{"compound": "a single Cu adatom on Cu(110) under 3% of biaxial compression", "method": "r²SCAN+rVV10", "d_min(adatom–Cu) at the lowest-energy adsorption site [Å]": 2.37, "Δz from the clean surface's topmost atom, at the most stable binding site [Å]": 1.15, "Bader partial charge at the energetically preferred site [e]": -0.03, "adatom local spin magnetic moment, magnitude, by Hirshfeld analysis at the energetically most favorable site [μB]": 0.00}